At the PBEsol at r²SCAN's lattice level, C on Si's site next to Ti on Si's site in 4H-SiC in P63mc (4H polytype, charge 0, C1 symmetry) (remark: the defect has a further local mode, which wasn't calculated) shows a ⟨d(C–C)⟩ over 3 C neighbors of the defect C of 1.639 Å.